| formula | system | functional | remark | total electron-impact ionization cross section at 50 eV [Å²] | total electron-impact ionization cross section at 70 eV [Å²] | total electron-impact ionization cross section at 100 eV [Å²] | total electron-impact ionization cross section at 200 eV [Å²] | total electron-impact ionization cross section at 500 eV [Å²] | total electron-impact ionization cross section at 1000 eV [Å²] |
|---|---|---|---|---|---|---|---|---|---|
| gaseous HfMeF2 | name: difluoro(methyl)hafnium | binary-encounter-Bethe (BEB) theory on G0W0 levels//ωB97X-D3(BJ) | not checked against measurements | 9.23 | 10.0 | 10.0 | 8.35 | 5.15 | 3.19 |
| gaseous Cr(C6H6)(CO)3 | name: (benzene)tricarbonylchromium | binary-encounter-Bethe (BEB) theory on Hartree-Fock orbitals with an ωB97M-V threshold | not checked against measurements; its ionization threshold is unsure | 20.9 | 23.1 | 23.3 | 19.6 | 12.1 | 7.46 |
| gaseous Ga(SiH3)2 | name: bis(silyl)gallium | binary-encounter-Bethe (BEB) theory on G0W0 levels//ωB97X-D3(BJ) | not checked against measurements | 13.5 | 13.4 | 12.4 | 9.28 | 5.36 | 3.28 |
| gaseous ZrCl2(OiPr) | name: dichloro(isopropoxo)zirconium | binary-encounter-Bethe (BEB) theory on G0W0 levels//ωB97X-D3(BJ) | not checked against measurements | 20.8 | 21.8 | 21.2 | 16.7 | 9.72 | 5.88 |
| gaseous CrS | name: chromium monosulfide | binary-encounter-Bethe (BEB) theory on G0W0 levels//ωB97X-D3(BJ) | not checked against measurements; spin-contaminated | 9.17 | 9.31 | 8.89 | 7.05 | 4.21 | 2.58 |
| gaseous Al(OH)(Me-amd)2 | name: bis(N,N'-dimethylacetamidinato)(hydroxo)aluminium | binary-encounter-Bethe (BEB) theory on G0W0 levels//ωB97X-D3(BJ) | not checked against measurements | 34.9 | 37.0 | 36.1 | 28.7 | 16.9 | 10.2 |
| gaseous La(NMe2)3 | name: tris(dimethylamido)lanthanum | binary-encounter-Bethe (BEB) theory on G0W0 levels//ωB97X-D3(BJ) | not checked against measurements | 32.4 | 33.8 | 32.6 | 25.5 | 14.8 | 8.90 |
| gaseous Ru(allyl)(CO)3 | name: (allyl)tricarbonylruthenium | binary-encounter-Bethe (BEB) theory on G0W0 levels//ωB97X-D3(BJ) | not checked against measurements | 21.3 | 23.0 | 22.9 | 18.8 | 11.4 | 6.98 |
| gaseous OsH2 | name: osmium dihydride | binary-encounter-Bethe (BEB) theory on G0W0 levels//ωB97X-D3(BJ) | not checked against measurements | 8.78 | 8.83 | 8.34 | 6.43 | 3.72 | 2.24 |
| gaseous GaMe(NH3) | name: ammine(methyl)gallium | binary-encounter-Bethe (BEB) theory on G0W0 levels//ωB97X-D3(BJ) | not checked against measurements | 10.6 | 11.0 | 10.5 | 8.35 | 5.06 | 3.16 |
| gaseous LaBr | name: lanthanum monobromide | binary-encounter-Bethe (BEB) theory on G0W0 levels//ωB97X-D3(BJ) | not checked against measurements; a ground state's spin is unsure; spin-contaminated | 13.0 | 12.4 | 11.1 | 7.96 | 4.33 | 2.55 |
| gaseous ZrF | name: zirconium monofluoride | binary-encounter-Bethe (BEB) theory on G0W0 levels//ωB97X-D3(BJ) | not checked against measurements; a ground state's spin is unsure | 7.50 | 7.44 | 7.00 | 5.45 | 3.22 | 1.96 |